Calculated properties

| Formula | Space group | Case | Functional | Result | experiment |
|---|---|---|---|---|---|
| YWN3 | Pm | - | DFT (r2SCAN) | cV(298 K) 0.288 kJ/(kg K) | - |
| hexagonal cadmium(II) selenide | - | - | DFT (r2SCAN) | hole polaron binding energy (Fröhlich model) 27 meV; Fröhlich binding energy for electrons 10 meV | - |
| ilmenite sodium metabismuthate | - | - | DFT (r2SCAN) | E_hull 0.0 meV per atom; cohesive energy (E_coh) 3.65 eV/atom; density 6.49 g/cm^3; formation energy with SOC -1.186 eV/atom | density 6.5 g/cm³ (given as relative density) |
| Ca3P2 | C2/m | - | r2SCAN+rVV10 | percent change in lattice parameter a per 1% change in volume 0.61; axial strain εb (%) at a volume strain of 1% 0.09; percentage change in lattice constant c for a volume change of 1% 0.34 | - |
| potassium tetrachloridoferrate(III) | #52 | - | r2SCAN+U+rVV10 and HSE06 | total (electronic + ionic) dielectric constant 4.7 | - |
| CuSn2As3 | #9 | for T = 300 K | r2SCAN+rVV10 | phonon frequency at which cumulative κ_lat reaches 50% of the total 36 1/cm; phonon frequency at which cumulative κ_lat reaches 90% of the total 80 1/cm | - |
| MnCo4Al5 | #123 | - | DFT (r2SCAN) | upper limit of the phonon spectrum 415 1/cm; centroid of the phonon DOS 274 1/cm; equivalent Debye temperature for the first phonon frequency moment 526 K; largest gap in the phonon spectrum 28 1/cm; ZPE 51.0 meV per atom; cV(298 K) 0.503 kJ/(kg K) | - |
| cobalt ditelluride | #164 | - | PBEsol with spin–orbit coupling | root-mean-square Fermi velocity 0.59 ×10⁶ m/s; electron–phonon coupling-weighted log-average phonon energy ħω_log 12 meV; Allen–Dynes root-mean-square phonon frequency ω2 16 meV; λ⟨(ħω)²⟩ 120 meV²; phonon energy at which the cumulative electron-phonon coupling λ(ω) reaches half its total 12 meV; ħω_max 31 meV | - |